Calculated properties

When Sc$_{\mathrm{Al}}$-S$_{\mathrm{N}}$ in aluminum nitride (charge 0, spin 1/2, about Cs symmetry, nucleus: N with 3 Al at 1.83 to 1.85 Å and 1 Sc at 2.14 Å, 2.14 Å from the atom with the most spin) is calculated with r2SCAN on HSE06 geometries, the ¹⁴N nuclear quadrupole coupling constant is -0.78 MHz and the site spin magnetisation (Voronoi-cell integration) is 0.033 electrons.